formula; symmetry; case; theory; remark; lowest resonant phonon-scattering frequency, sharp or broad, from the scattering phase shifts [THz]
c-boron arsenide; -; Ga replacing B, neutral; PBEsol (partly with r2SCAN force constants) + T-matrix; not checked against measurements; 3.5
c-boron nitride; -; Ge replacing B, charge +1; PBEsol (partly with r2SCAN force constants) + T-matrix; "not checked against measurements; the defect's scattering is probably a little low; a charged defect's resonance can depend on the cell's size; from a small supercell, whose images affect the defect strongly"; 7.6
zinc-blende GeSi; F-43m; interstitial W, ordered model, neutral; r2SCAN + T-matrix; "not checked against measurements; the real, disordered material conducts heat much less well"; 4.4
zinc-blende boron phosphide; No. 216; Cr interstitial defect, neutral; PBEsol (partly with r2SCAN force constants) + T-matrix; "not checked against measurements; from a small supercell, whose images affect the defect strongly"; 7.5
corundum (aluminum oxide); -; Ca replacing Al, charge -1; PBEsol (partly with r2SCAN force constants) + T-matrix; "not checked against measurements; the defect's scattering is probably a little low; a charged defect's resonance can depend on the cell's size"; 5.1
wurtzite AlN; P63mc; Ta on Al's site, charge +1, 1 unpaired electron; r2SCAN + T-matrix; "not checked against measurements; the defect's scattering is probably a little low; a charged defect's resonance can depend on the cell's size; leaves out scattering by the defect's spin or reorientation; the force constants are rough"; 2.5
4H-SiC; P63mc; Al on C's site, 4H polytype, hexagonal (h) C site, charge +1, 2 unpaired electrons; PBEsol (partly with r2SCAN force constants) + T-matrix; "not checked against measurements; the defect's scattering is probably a little low; a charged defect's resonance can depend on the cell's size; leaves out scattering by the defect's spin or reorientation; from a small supercell, whose images affect the defect strongly; sensitive to a small gap between the defect's levels"; 4.2
C; Fd-3m; interstitial Li, charge -1; r2SCAN + T-matrix; not checked against measurements; 16
ZB gallium arsenide; -; F replacing As, neutral, F relaxed off the site, like an interstitial beside a vacancy; r2SCAN + T-matrix; not checked against measurements; 1.8
c-indium(III) oxide; -; Si replacing In, S6-symmetric In site, charge +1; HSE06 (partly with r2SCAN force constants) + T-matrix; "not checked against measurements; the defect's scattering is probably a little low; a charged defect's resonance can depend on the cell's size"; 4.1
MgO; Fm-3m; interstitial C, charge +4; r2SCAN + T-matrix; "not checked against measurements; the defect's scattering is probably a little low; a charged defect's resonance can depend on the cell's size"; 4.5
wurtzite GaN; P63mc; In on Ga's site, neutral; r2SCAN + T-matrix; not checked against measurements; 3.8